## low-cristobalite SiO$_2$ (101) facet terminated by single silanols at 4.9/nm², O atom (in H3O3Si; bonded to 2 O) of the adsorbed product of the step O-SiH3* + O3 → O-SiH2(OOOH)* (earlier: SiH3(NiPr2) binds at O-H and loses NiPr2 as HNiPr2), surface concentration Γ = 0.61 nm⁻²
HSE06 ΔSCF on r2SCAN+rVV10 geometries results
remark: its lab check passed, but had no case like this; the product may have lower forms; less sure, as electrons probably drifted into a level that the hole pulls down
core-level O 1s binding energy (from the vacuum level of the adsorbate-free surface, calibrated to one measured line): 541.18 eV
core-level O 1s binding-energy shift (relative to the substrate's own line): 3.22 eV

## OH-terminated amorphous Al$_2$O$_3$ (7.2 OH nm⁻²), surface O atom (bonded to H and Al, and to Hf of the adsorbate; 0.1 Å below the adsorbate-free surface's top heavy atom) beside the adsorbed product of the step O-H* + HfCl4 → O-HfCl3* + HCl, surface concentration Γ = 0.90 nm⁻²
r2SCAN ΔSCF on r2SCAN+rVV10 geometries results
remark: its lab check passed, but had no case like this; one small patch, and a learned potential made the glass; the surface is metastable, as it has a lower form; the product may have lower forms
core-level O 1s binding energy (from the vacuum level of the adsorbate-free surface, calibrated to one measured line): 538.06 eV
core-level O 1s binding-energy shift (relative to the substrate's own line): 2.03 eV
initial-state part of the O 1s shift (relative to the substrate's own line): 1.39 eV
final-state (screening) part of the O 1s shift (relative to the substrate's own line): 0.64 eV

## OH-terminated m-HfO$_2$(001) (7.6 bridging OH nm⁻²), surface O atom (bonded to 2 Hf, and to Hf of the adsorbate; 0.6 Å below the adsorbate-free surface's top heavy atom; one of 2 alike) beside the adsorbed product of the step O-H* + Hf(NEtMe)4 → O-Hf(NEtMe)3* + HNEtMe, surface concentration Γ = 0.95 nm⁻²
r2SCAN ΔSCF on r2SCAN+rVV10 geometries results
remark: its lab check passed, but had no case like this; the product may have lower forms
core-level O 1s binding energy (from the vacuum level of the adsorbate-free surface, calibrated to one measured line): 534.84 eV
core-level O 1s binding-energy shift (relative to the substrate's own line): -0.46 eV
initial-state part of the O 1s shift (relative to the substrate's own line): -0.46 eV
final-state (screening) part of the O 1s shift (relative to the substrate's own line): 0.00 eV

## OH-terminated amorphous InGaZnO$_4$ (6.9 OH nm⁻²), surface O atom (bonded to H and Ga, and to Zr of the adsorbate; donating an H bond to O; 0.5 Å below the adsorbate-free surface's top heavy atom) beside reacted ZrCp(NMe2)3 (turned into C11H24N3Zr (with H from the slab, on Ga and O)), surface concentration Γ = 0.86 nm⁻²
PBEsol ΔSCF on r2SCAN+rVV10 geometries results
remark: its lab check passed, but had no case like this; one small patch, and a learned potential made the glass; the surface is metastable, as it has a lower form; other products may be lower
core-level O 1s binding energy (from the vacuum level of the adsorbate-free surface, calibrated to one measured line): 536.51 eV
core-level O 1s binding-energy shift (relative to the substrate's own line): 1.86 eV

## NH$_2$/NH-terminated β-Si$_3$N$_4$(0001) with 6.0 NH$_2$ nm⁻² and 6.0 NH nm⁻², O atom (in C12H27HfO3; bonded to C and Hf; accepting an H bond from N; one of 3 alike) of the adsorbed product of the step N-H* + Hf(OtBu)4 → N-Hf(OtBu)3* + tBuOH, surface concentration Γ = 0.67 nm⁻²
r2SCAN ΔSCF on r2SCAN+rVV10 geometries results
remark: its lab check passed, but had no case like this; the product may have lower forms
core-level O 1s binding energy (from the vacuum level of the adsorbate-free surface, calibrated to one measured line): 534.92 eV